Simulation summary

the reactant complex of the gas-phase insertion WH2Cp2 + SiHCl → WH(SiH2Cl)Cp2, singlet by r2SCAN-D4//ωB97X-D3(BJ) (remark: not checked against measurements) => ΔH_298 with respect to the isolated reactants -92.8 kJ/mol
GaN, rhenium atom occupying a gallium lattice site (Re_Ga), charge +1, spin 1/2, about Cs symmetry, nucleus: Ga with 4 N at 1.93 to 1.98 Å, 3.28 Å from the atom with the most spin, mean of 2 alike by r2SCAN on HSE06 geometries (remark: the isotropic part lacks core polarization; in a test radical the isotropic part was over 25% off the all-electron value) => A_iso(⁶⁹Ga) 63.2 MHz, Ga-69 dipolar hyperfine constant A_dip (A∥ = A_iso + 2A_dip) 3.77 MHz
Pd2Si (space group P-62m, #189), Os_i diffusion by DFT (r2SCAN) (remark: not checked against measurements) => relative energy of the true interstitial configuration, referenced to the most stable configuration with the atom on a host site 0.33 eV
OH⁻ attack on a TaO(OH)2-OTaO(OH)2 cluster representing Ta2O5 with Ta–O bond rupture in aqueous medium, extra explicit H2O: 4, etchant: 1 mol/L, reaction type: hydrolysis by PBE0-D3(BJ)/SMD//B3LYP-D4 (remark: this method missed its lab check; includes the metal's uptake of water; the metal may hold too few waters; forms with a further bridge, which can be much lower, were left out) => ΔG(separated reactants → reactant complex) at 25 °C -120.5 kJ/mol, free energy change from the separate reactants to the Ta-O bond-breaking transition state at 25 °C -67.8 kJ/mol, free energy of the product complex with respect to the isolated reactants at 25 °C -85.7 kJ/mol
reactant complex (RC) of the protolysis Ti(NH2)3Br(g) + NH3(g) → Ti(NH2)4(g) + HBr(g), spin multiplicity 1 by ωB97M-V//ωB97X-D3(BJ) (remark: not checked against measurements) => ΔH_298 with respect to the isolated reactants -41.0 kJ/mol
gaseous HfCl4(NMe3), name: tetrachloro(trimethylamine)hafnium by binary-encounter-Bethe (BEB) theory on G0W0 levels//ωB97X-D3(BJ) (remark: not checked against measurements) => ⟨σ_ion v⟩ for Maxwellian electrons at kT_e = 2 eV 5.1e-16 m³/s, ⟨σ_ion v⟩ for Maxwellian electrons at kT_e = 3 eV 5e-15 m³/s, ⟨σ_ion v⟩ for Maxwellian electrons at kT_e = 5 eV 3.6e-14 m³/s, ⟨σ_ion v⟩ for Maxwellian electrons at kT_e = 10 eV 2e-13 m³/s
ordered Mg0.75Cd0.25Te (space group P-43m, #215), molybdenum interstitial (Mo_i), alloy with an ordered atomic arrangement by r2SCAN+rVV10 with HSE06 band edges (remark: a lower state may be missing; spin-orbit coupling matters here, and is left out; less sure for a partly filled d or f shell; an unsure finite-size correction; the host's gap may be too narrow) => (3+/2+) defect level above the top of the valence band 0.48 eV, (3+/2+) defect level below the bottom of the conduction band 2.27 eV
ferroelectric orthorhombic HfO2, lanthanum-vacancy pair (La_Hf–V_O), lowest-energy configuration for each charge state by hybrid DFT (HSE06) (remark: not checked against measurements) => lowest principal elastic dipole moment at charge -1 and EF = Ev (positive sign: defect expands the lattice) 9.5 eV, intermediate principal double-force moment of the defect (elastic dipole, positive = expansive), charge -1, Fermi level at the top of the valence band 14.8 eV, P_max(q = -1, EF = E_VBM), largest eigenvalue of the elastic dipole tensor (positive = expansion) 17.6 eV
NH decomposition (NH* → H* + N*) over Ru(10-15) already covered by 8.9 NH per nm², supercell area of 1.35 nm² by RPBE//rev-vdW-DF2 (remark: not checked against measurements; the layer rearranges into a higher form than its reference, and a lower one may exist) => reaction energy relative to isolated adsorbed species, without coadsorbate interactions 0.02 eV
wurtzite AlN (space group P63mc), Y on Al's site next to Zr on Al's site, in its lowest form at each charge by hybrid DFT (HSE06) (remark: not checked against measurements) => lowest eigenvalue of the elastic dipole tensor in charge state 0 (positive for lattice expansion) 17.7 eV, second-largest principal component of the elastic dipole tensor for charge state 0 (positive if the defect expands the lattice) 33.5 eV, largest principal value of the elastic dipole tensor in charge state 0 (positive for lattice expansion) 36.3 eV
amorphous SiO2 with a surface OH density of 4.1 nm⁻², band of the bend of CH bonded to two C and Ru (mixed with the C-C stretch of CH bonded to two C and Ru; the 2nd highest in wavenumber of 3 such; 3 modes per cell) at the reacting site before the step O-H* + O-Ru(EtCp)* → (O)2Ru* + EtCpH (earlier: Ru(EtCp)(dmpd) binds at O-H and loses dmpd as Hdmpd; dmpd = 2,4-dimethylpentadienyl), 1.5 nm² surface cell by DFT (PBEsol) (remark: not checked against measurements; one small patch, and a learned potential made the glass) => per-cell infrared absorption intensity for light polarized normal to the surface 11 km/mol
Si etch reaction in which HF2⁻(aq) accompanied by NH4⁺(aq) cleaves the Si-Si bond of the model cluster Si(SiH3)2F-SiH3, with 3 extra water molecules treated explicitly, 1 mol L⁻¹ preassembled etchant, via an associative pathway by r2SCAN-D4/SMD//B3LYP-D4 (remark: this method missed its lab check) => effective activation Gibbs energy at 25 °C (maximum rise above the lowest preceding minimum, reactants included) 82.2 kJ/mol, log10 of the reaction rate per bond in 1/s from the Eyring equation at 25 °C with the preassociated etchant complex at 1 M -1.6